First-principles data

Within N12, Ga$_{Al}$ in AlC$_{2}$Zr$_{3}$ MAX phase (1 out of 6) (remark: doubtful: it includes the strain energy of another functional's geometry) is found to have a substitution energy of -0.34 eV.
Bi$_{Cr}$ (site 2 of 2) in Cl$_{3}$CrRb (space group C2/c) (1 out of 8) was studied in r²SCAN (remark: not the ground state), where its substitution energy equals 2.16 eV.
W$_{Ta}$ in MgN$_{4}$Sc$_{2}$Ta (space group P2/m) (1 out of 4) was studied in GGA-PBEsol, where its substitution energy equals 1.98 eV.
Within DFT-LDA, Co$_{Cu}$ in Cu$_{2}$Pd$_{3}$W (space group P4/mmm) (1 out of 8) (remark: doubtful: it includes the strain energy of another functional's geometry) is found to have a substitution energy of 0.82 eV.
Sb$_{Te}$ (site 3 of 3) in 1T'-TaTe$_{2}$ (space group C2/m) (1 out of 18) was studied in rev-vdW-DF2 (remark: doubtful: it includes the strain energy of another functional's geometry), where its substitution energy equals 0.84 eV.
Within SCAN+rVV10, Si$_{Ga}$ (next to 3 As and 1 P) in ordered In$_{0.25}$Ga$_{0.75}$P$_{0.25}$As$_{0.75}$ (space group Pmm2) (1 out of 12) (remark: doubtful: it includes the strain energy of another functional's geometry) is found to have a substitution energy of 1.55 eV.
Li$_{Mg}$ (next to 1 Bi, 1 In and 10 Mg) in BiInMg$_{14}$ (space group P$\bar{6}$m2) (1 out of 42) was studied in AM05 (remark: doubtful: it includes the strain energy of another functional's geometry), where its substitution energy equals -0.28 eV.
Within r²SCAN, Sn$_{Al}$ in AlFeMnV (space group F$\bar{4}$3m) (1 out of 8) (remark: doubtful: the cells may be in different spin or electronic states, so their differences needn't come from the stated change) is found to have a substitution energy of 1.46 eV.
Within GGA-PBEsol, Zr substituting for Mo in Mo (space group Im-3m) (1 in 32) (remark: doubtful) is found to have a substitution energy of -0.25 eV.
Within r2SCAN+rVV10, Cu$_{Pb}$ in OPb (space group I4/m) (1 out of 12) is found to have a substitution energy of 1.49 eV.
Cd$_{Mg}$ (site 2 of 3) in ordered BaMg$_{2}$In$_{0.5}$Ga$_{1.5}$ (space group P$\bar{4}$m2) (1 out of 16) was studied in r²SCAN, where its substitution energy equals -0.12 eV.
Within r²SCAN, Al$_{Sn}$ (site 1 of 3) in La$_{2}$Pd$_{3}$Sn$_{4}$Zn (space group C222) (1 out of 12) is found to have a substitution energy of -0.34 eV.
Al$_{In}$ (next to 1 N) in As$_{2}$In$_{4}$NP (space group Pmm2) (1 out of 16) was studied in r2SCAN+D3(BJ)-ATM, where its substitution energy equals -1.03 eV.
Within MACE-MPA-0 (machine-learned potential), Au$_{Ga}$ in CaGaSiZn$_{2}$ (space group I$\bar{4}$m2) (1 out of 5) is found to have a substitution energy of -0.28 eV.
Within GGA-PBEsol, Pt$_{Ni}$ in Ge$_{3}$NiY$_{2}$ (space group P6/mmm) (1 out of 4) is found to have a substitution energy of -0.56 eV.
Within r²SCAN, Na substituting for Si in Y5Si3 (space group P63/mcm) (1 in 12) is found to have a substitution energy of 3.95 eV.
Within r²SCAN, Cd$_{In}$ in InLaZn (space group P6$_{3}$mc) (1 out of 8) is found to have a substitution energy of 0.81 eV.
Au$_{Pb}$ (next to 5 Se and 1 Te) in ordered PbSe$_{0.4}$Te$_{0.6}$ (space group Fmmm) (1 out of 15) was studied in GGA-PBEsol (remark: doubtful), where its substitution energy equals 1.93 eV.
Within DFT-LDA, S$_{Te}$ (site 3 of 3) in CdPb$_{5}$Se$_{3}$Te$_{3}$ (space group P3m1) (1 out of 12) (remark: doubtful: it includes the strain energy of another functional's geometry) is found to have a substitution energy of -0.34 eV.
Nb$_{Sn}$ in La$_{2}$O$_{7}$Sn$_{2}$ (space group Fd$\bar{3}$m) (1 out of 8) was studied in HSE, where its substitution energy equals -2.68 eV.
Within HSE, F$_{O}$ (4-fold site) in Hf$_{2}$NbO$_{8}$Sc (space group C2) (1 out of 16) is found to have a substitution energy of 0.11 eV.
S$_{Se}$ (8-fold site) in Pd$_{3}$Se$_{2}$ (space group Cmcm) (1 out of 12) was studied in HSE (remark: doubtful: it includes the strain energy of another functional's geometry), where its substitution energy equals 0.42 eV.
Within mBEEF, Au$_{Si}$ in Hf$_{2}$Si (space group I4/mcm) (1 out of 8) is found to have a substitution energy of 1.24 eV.
Zn$_{Bi}$ (site 2 of 2) in Bi$_{2}$O$_{5}$Sr$_{2}$ (space group P2$_{1}$/m) (1 out of 8) was studied in optB88-vdW (remark: doubtful: it includes the strain energy of another functional's geometry), where its substitution energy equals 0.75 eV.